## C (carbon) in Fd-3m, No. 227
Tersoff (force field) results
shear modulus (Hill average): 571.7 GPa
Young's modulus (Hill average): 1202 GPa
elastic constant C11: 1088 GPa
elastic constant C12: 125.2 GPa
elastic constant C44: 641.3 GPa
Poisson's ratio (Hill average): 0.051
lab value: shear modulus 536 GPa (diamond, isotropic-solid value), Young's modulus 1000 GPa (diamond, type IIa), C11 1079 GPa (diamond, single crystal, 298 K, adiabatic), C12 124 GPa (diamond, single crystal, 298 K), C44 577 GPa (diamond, 293 K), Poisson's ratio 0.07 (diamond, CVD)

## Bi3SbTe6 in Cm, neutral Bi vacancy (site 1 of 3), 30-atom cell
r2SCAN+D3(BJ) results
theoretical widest gap near the Fermi level: 0.373 eV
theoretical gap between filled and empty levels: 0.000 eV